Simulation summary

LDA gives Sn2ZrHf2Se10 (P-1) a near-Fermi-level density of states (DOS, window half-width ≈ 0.4 eV) of 0.319 states/eV per atom.

PET-OMAD-S (machine-learned potential) predicts that GaAuSe2 (I-42m) has a G_VRH of 8.51 GPa, a polycrystalline Young's modulus (Hill) of 23.32 GPa, a C11 of 53.95 GPa, a C12 of 44.68 GPa, a C13 of 11.90 GPa and a C33 of 40.73 GPa.

r²SCAN predicts that Ni substituting for Co in ThCr2Si2-type LaCo2Si2 (I4/mmm) (1 in 10) has a near-Fermi-level density of states (DOS, window half-width ≈ 0.4 eV) of 0.628 states/eV per atom, a spin polarization near the Fermi level of 19.20 %, a net magnetic moment of the simulation cell (spin only) of 6.229 μB and a largest local magnetic moment (spin contribution) of 0.820 μB.

SCAN+rVV10 gives the Cr(S) defect in orthorhombic InS (1 of 16 replaced) a net magnetic moment of the simulation cell (spin only) of 4.002 μB and a largest local magnetic moment (spin contribution) of 3.889 μB.

GGA-PBEsol predicts that InSc8S4(1 0 1) (I4/m) (film 10.3 angstroms in thickness) has a near-Fermi-level density of states (DOS, window half-width ≈ 0.2 eV) of 0.904 states/eV per atom.

r²SCAN predicts that Co5BSi2(1 0 1) (I4/mcm) (film 9.6 angstroms in thickness) has a magnetic moment per atom of 0.69 μB/atom.

GGA-PBEsol gives PdLa2Si3 (Fmmm) a near-Fermi-level density of states (DOS, window half-width ≈ 0.4 eV) of 0.463 states/eV per atom.

HSE predicts that Al4CuNi2(11-20) (R-3m) (film 10.1 angstroms in thickness) has a calculated band gap Eg of 0.00 eV.

GGA-PBEsol predicts that a sheet of CoI3 (R-3) (2 layers) (remark: doubtful) has an average electron effective mass of 5.11 m_0.

HSE gives NbLi3O4(1 0 0) (I4/mmm) (film 8.2 angstroms in thickness) an electron affinity (EA) of 2.71 eV.

HSE gives the (110) surface of Ru3PtGeSi3 (P4mm) (4.2 Å film) a work function of 4.95 eV.

GGA-PBEsol gives Rb4CsBr5(0 0 1) (I4/mmm) (film 17.3 angstroms in thickness) an electron affinity (EA) of 1.60 eV.

EAM (force field) predicts that Ni3Mo4 (P6/mmm) has a G_VRH of 81.11 GPa, a polycrystalline Young's modulus (Hill) of 209.7 GPa, a C11 of 321.8 GPa, a C12 of 128.2 GPa, a C13 of 85.19 GPa and a C33 of 284.0 GPa.

r2SCAN+rVV10 gives FeZn5Hg3Se9 (P3) (far configuration) (remark: doubtful: the moment doesn't fit the electron count, so bands are partly filled on this k-mesh) a net magnetic moment of the simulation cell (spin only) of 8.126 μB and a largest local magnetic moment (spin contribution) of 3.490 μB.

r²SCAN predicts that the Ge(Si) defect (next to 3 Fe and 6 Ti) in FeTiSi (P-62m) (1 of 9 replaced) has a net magnetic moment of the simulation cell (spin only) of 8.469 μB and a largest local magnetic moment (spin contribution) of 1.357 μB.

r²SCAN gives the V(Ge) (q = 0) defect in Si4GeSn3 (P3m1) (32 atoms per supercell) a mean outward displacement of first-shell atoms from the defect site of -0.275 angstrom and a maximum atomic displacement in the host lattice of 0.291 angstrom.